Calculated properties

Compound  Symmetry  Case  Functional  Remark  Lowest resonant phonon-scattering frequency (sharp or broad, from the scattering phase shifts) [THz]
α-Ga2O3  R-3c  vacancy on the O sublattice, q = +2  HSE06 (partly with r2SCAN force constants) + T-matrix  not checked against measurements; the defect's scattering is probably a little low; a charged defect's resonance can depend on the cell's size; the change in the bonds probably reaches beyond the atoms calculated; a lower structure may have been missed; this charge state may not be the stable one  3.3